First-principles data

At the MS1 level, P [Pa-3] (at 1.5 GPa) (remark: doubtful) shows an electronic density of states near the Fermi level (within about 0.4 eV) of 0.326 states/eV per atom.

According to MACE-MPA-0+D3(BJ) (machine-learned potential), CuHg2InS4 [Pmn2_1, No. 31] (remark: without LO-TO splitting) has a highest-frequency Γ mode without LO–TO splitting of 307 cm⁻¹.

According to DFT-r2SCAN, La2Ni3MnSi4 [P-4m2] has a volume of 16.6 Å^3/atom.

At the PET-OMat-S (machine-learned potential) level, Ti4GaSiC2 [P-6m2] shows a lowest optical phonon frequency at Γ (imaginary shown as negative) of 99.68 cm⁻¹.

According to PET-OMat-S (machine-learned potential), Ti2Ru2In [P4/mbm] has a B_0 of 147 GPa.

At the DFT-PBEsol level, PtMoO4 [P2/c, No. 13] shows a volume of 10.9 Å^3/atom.

According to DFT-PBEsol, Cu7Cd [Fm-3m, No. 225] has a volume of 12.4 Å^3/atom.

At the HSE06@PBE level, MgAu2F12 [P-4m2] shows a theoretical E_g of 3.58 eV.

At the DFT-r2SCAN level, ordered Sn0.2Si0.8 [I4_1/amd, No. 141] shows a Debye temperature from elastic constants of 469.6 K.

At the SG4 level, Al7N2P5 [I-4m2, No. 119] shows a theoretical E_g of 0.93 eV.

At the DFT-r2SCAN level, ordered In0.25Al0.75P0.75Sb0.25 [Pmm2, No. 25] (uniaxially strained by +2% along [001], zero transverse strain) shows a mean nearest-neighbour (NN) spacing of 2.464 angstrom, a shortest bond length from Al to its first coordination sphere of 2.414 angstrom and a maximum first-shell Al–neighbour separation r_max of 2.629 angstrom.

According to DFT (LDA), TiCo4Pt [F-43m] (-1% biaxial strain in the (111) plane) has a magnetic moment per atom of 0.76 μB/atom.

According to DFT-PBEsol, GeZr3O8 [P-4m2, No. 115] (remark: without LO-TO splitting) has a highest-frequency Γ mode without LO–TO splitting of 689 cm⁻¹.

At the GFN1-xTB (tight binding) level, GaAl2P3 [P3m1, No. 156] (uniaxial strain ε = +0.8% along [0001]) shows a strain-induced change in total energy of 0.471 meV/atom and a stress along the uniaxial loading direction (positive for tension) of 0.903 GPa.

At the DFT-HSE06 level, Nb2Rh2AlSb [I-42d, No. 122] (with the lattice vectors of Nb2Rh2InSb) shows an elastic constant C33 of 226.4 GPa, an elastic constant C44 of 78.43 GPa, a Poisson's ratio from the Hill-averaged bulk and shear moduli of 0.288, a polycrystalline longitudinal sound velocity of 5.582 km s⁻¹, an aggregate shear-wave velocity V_S of 3.045 km s⁻¹ and a Debye temperature from elastic constants of 377.5 K.

According to SevenNet-l3i5 (machine-learned potential), LaIr2Sn2 [I4/mmm, No. 139] (remark: doubtful: it relaxed to a cell whose proportions differ from the given one's by over 8%) has a lowest optical phonon frequency at Γ (imaginary shown as negative) of -29.62 cm⁻¹.